Calculated properties

Crystal; Space group; System; Method; Remark; Result
trigonal Zn₂MgSe₃; P3m1; -; HSE06@PBE; -; calculated smallest direct gap 2.543 eV
monoclinic ZnCdSn₃Se₅; Cm; -; PET-MAD-S 1.6 (machine-learned potential); -; formation energy -0.5 eV per atom
hexagonal gallium nitride; -; -; TPSS; -; lowest optical phonon at the zone centre (negative if imaginary) 126.2 cm⁻¹
rhombohedral indium oxide; -; -; PBEsol; -; hole mass (harmonic mean over directions) 1.601 m_e
cubic TiAlPbLaO₆; F4̄3m; -; PBEsol; -; hole mass (harmonic mean over directions) 0.890 m_e
monoclinic SbS₂; C2/c; -; HSE06@PBE; -; calculated band gap 0.9 eV
iron selenide; -; nanosheet, -1.5% biaxial strain in its plane; PBE; doubtful; "density of states within about 0.2 eV of the Fermi level 0.737 states/eV per atom; energy relative to the unstrained cell 3.943 meV/atom; mean in-plane stress, positive in tension -1.283 N/m"
Mo2Pt; R32; -; optB86b-vdW; doubtful: it includes the strain energy of another functional's geometry; formation energy -0.1 eV per atom